Calculated properties

We ran r2SCAN ΔSCF on r2SCAN+rVV10 geometries on a C atom (in a molecule with no bond to the surface; bonded to H and 2 C; one of 5 alike) of intact adsorbed PhSH on hydroxylated α-Al2O3(0001), with 15.3 bridging OH per nm² (coverage 0.73 per nm²) (remark: its lab check passed, but had no case like this) and found that its C 1s core-level binding energy (CLBE, from the surface's pre-adsorption vacuum level, aligned to one measured peak) is 289.40 eV. We ran PBEsol ΔSCF on r2SCAN+rVV10 geometries on a C atom (in C2H7GaN; bonded to 2 H, C and Ga) of the adsorbed product of the step O-GaEt2* + NH3 → O-GaEt(NH2)* + C2H6 (earlier: GaEt3 binds at O-H and loses Et as C2H6) on low-cristobalite SiO2 (101) facet terminated by single silanols at 4.9/nm² (adsorption density 0.61 nm⁻²) (remark: its lab check passed, but had no case like this; the product may have lower forms) and found that its C 1s core-level binding energy (CLBE, from the surface's pre-adsorption vacuum level, aligned to one measured peak) is 290.05 eV. We ran HSE06 on r2SCAN geometries on an O atom (bonded to 1 In, 1 Ga and 1 Zn; 3.18 Å from the defect) at interstitial H (charge +1; as a hydroxyl; nearest metals Ga at 2.4 Å, In at 2.7 Å, Ga at 3.0 Å, Zn at 3.1 Å and Ga at 3.4 Å) in amorphous In-Ga-Zn oxide (In:Ga:Zn = 1:4:1) (remark: such values missed their lab check; a learned potential made the glass) and found that its C_Q(¹⁷O) is 5.88 MHz. When P trapped at a vacancy of V in VSi2 (P6222) is calculated with PBEsol on rescaled r2SCAN geometries (remark: not checked against measurements), the log10 of the vacancy concentration per host atom required to trap 50% of the P at 100 °C is -45.7, the log10 of the vacancy concentration per host atom required to trap 50% of the P at 400 °C is -25.8 and the log10 of the vacancy concentration per host atom required to trap 50% of the P at 800 °C is -16.6. When N on O's site in bixbyite In2O3 (Ia-3) (charge -1, no free-carrier scattering, 1e20 defects/cm³) is calculated with HSE06 (partly with r2SCAN force constants) + T-matrix and Boltzmann transport (remark: the same calculation in r2SCAN missed its lab check on dopants that give free carriers; the defect's scattering is probably a little low), the κL (300 K, defect IFC perturbation only) is 12.5 W/(m·K). We ran HSE06 on r2SCAN geometries on Pmc21 MgZnO2 doped with 2.6×10^21 cm^-3 In on Mg sites (12.5% substitution) (ordered-alloy model without spin-orbit coupling, periodic arrangement of neutral dopant atoms, undoped bulk r2SCAN cell dimensions) (remark: this method missed its lab check) and found that its Burstein–Moss shift ΔEBM (undoped host, rigid bands, same electron concentration) is 1.617 eV, its electron effective mass from the plasma frequency (undoped host, rigid bands, same n) is 0.575 m_e and its unscreened free-carrier plasma energy from rigid filling of the undoped host's conduction bands to the same electron concentration is 2.52 eV. We ran a mean-field microkinetic model on rev-vdW-DF2 (worse than guessing on published processes) on thermal ALD of NiSi2 on Si-terminated NiSi2(111) from Ni(dmap)2, then SiH2Cl2 (doses: 10 Pa for 2 s then 100 Pa for 10 s, with 5 s purges, dmap: 1-dimethylamino-2-propoxide) (remark: this model missed its lab check; growth from the precursor alone may be false; the model has no sink for the precursor's carbon, so any that stays limits growth; some by-products' volatility is assumed; saturation is unsure, as dense layers rebuild the surface; no growth of NiSi2, with solid SiO2 favoured; that may be false, as this functional puts deposition too far uphill) and found that its net per-cycle Si growth at 400 °C is 0.00 atoms/nm². We ran DFT (PBEsol) on SnS-structured monolayer SiTe (diagonal polar variant, own equilibrium lattice constants) (remark: not checked against measurements; the gap closes away from the polar form, so it's sensitive to the k-mesh; the gap closes, so it's sensitive to the k-mesh) and found that its energy measured from that of the polar phase is 8.26 meV per 4-atom cell. When substitutional Zn on the B site in boron nitride (F-43m) (charge 0, spin 1/2, about C3v symmetry, nucleus: Zn with 4 N at 1.80 to 1.86 Å, part of the defect, 1.86 Å from the atom with the most spin) is calculated with hybrid DFT (HSE06) (remark: the isotropic part lacks core polarization), the ⁶⁷Zn Fermi contact parameter a is -49.4 MHz and the b(⁶⁷Zn) (hyperfine convention A∥ = a + 2b) is 18.0 MHz. When a C atom (bonded to H and 2 C, and to Ru of the surface; C-C 1.44 to 1.45 Å, C-surface Ru 2.40 Å) of intact adsorbed CpH on Ru(0001), with a quarter layer of O in hcp hollows (2×2) (coverage 0.99 per nm²) is calculated with r2SCAN ΔSCF on r2SCAN+rVV10 geometries (remark: its lab check passed, but had no case like this; a bond of the surface opens), the EB(C 1s) (EF = 0, calibrated to one experimental line) is 284.30 eV. We ran PBEsol on r2SCAN+rVV10 geometries on a slab model of the orthorhombic Pca21 Hf0.5Zr0.5O2 (001) surface (free-standing, 6 cation layers) (c is the polar axis, cation planes alternate between Hf and Zr, top and bottom surfaces each gain 2 NH3 per cell (26 Å²), face names follow the as-cut polarization) (remark: not checked against measurements; the film left that phase as it relaxed, and what it became depends on the search; sensitive to the arrangement of H) and found that its vacuum level difference between the polar faces (positive minus negative) is -0.01 eV. When Mo substituting for Al (Mo_Al) in ordered AlSb0.125As0.875 (#216) (ordered alloy, 16e site, 3 As + 1 Sb neighbours at a mean 2.49 Å) is calculated with r2SCAN with HSE06 band edges, the ZPL for capture of a valence-band hole (initial charge state 0) is 1.13 eV, the structural relaxation energy after a defect of charge 0 captures a hole is 0.21 eV, the average phonon energy for hole capture in charge state 0 is 27 meV, the lower bound on the Huang–Rhys factor S for hole capture in charge state 0 is 7.9, the classical barrier for nonradiative hole capture in charge state 0 is 0.97 eV and the emission FWHM at room temperature for hole capture in charge state 0 is 0.26 eV.